Simulation summary

Pb2SiC (space group #160), P = 1 GPa
functional: HSE06
calculated Eg: 0.0 eV

Ni3Pd2PtMnFe (space group #6), P = 1.5 GPa
functional: r2SCAN
net spin moment: 1.3 μ_B/atom

SnTe3 (space group #129)
functional: SG4
heat of formation: -0.1 eV/atom

SrLu2HfO6 (space group R-3)
functional: HSE06
calculated minimum vertical band gap: 5.730 eV
VRH shear modulus G: 67.90 GPa
Hill Young's modulus EH: 171.8 GPa
single-crystal elastic constant C11: 244.3 GPa
single-crystal elastic constant C12: 94.88 GPa
single-crystal elastic constant C13: 55.91 GPa

V5NbTa8 (space group #6), uniaxial ε_[100] = -3%, ε⊥ = 0
functional: MACE-MPA-0 (machine-learned potential)
strain energy: 11.54 meV atom⁻¹
σ (uniaxial, tension positive): -7.801 GPa

LuLiTe2 (space group #166)
functional: vdW-DF-cx
hole conductivity effective mass (directional harmonic mean): 0.345 mₑ

CHN (space group #107), P = 2 GPa
functional: HSE06+D3
cell volume per atom: 11 Å³/atom

BiNb2S6 (space group #12), (001)-plane biaxial strain: -1.5%
functional: r2SCAN
density of states N(E) averaged over approximately EF ± 0.2 eV: 0.155 states/eV per atom
strain energy: 4.704 meV atom⁻¹
average in-plane normal stress (+ tensile, − compressive): -2.110 GPa

Pt3Si (space group #12), +1.5% (001) biaxial strain, out-of-plane dimension fixed
functional: CHGNet 0.3.0 (machine-learned potential)
strain energy: 7.846 meV atom⁻¹
average in-plane normal stress (+ tensile, − compressive): 5.669 GPa

AlRhCa2O6 (space group #12)
functional: HSEsol
largest local magnetic moment (spin contribution): 1.149 Bohr magnetons

AgCoTa2 (space group #25)
functional: SevenNet-l3i5 (machine-learned potential)
remark: without LO-TO splitting
ω_max(Γ): 200 cm-1

C14H24Si2 (space group C2/m)
functional: r2SCAN+D3(BJ)-ATM+SOC
remark: doubtful
hole conductivity effective mass (directional harmonic mean): 2.861 mₑ

ordered Si0.5Sn0.5 (space group #186)
functional: PBEsol
bulk modulus K: 62 GPa

CuCoSb3 (space group #186)
functional: r2SCAN
cell volume per atom: 20 Å³/atom

Ga2BN3 (space group Imm2), at 5 GPa
functional: revTPSS
cell volume per atom: 9 Å³/atom

Cu3PS4 (space group #215)
functional: PBEsol
bulk modulus K: 96 GPa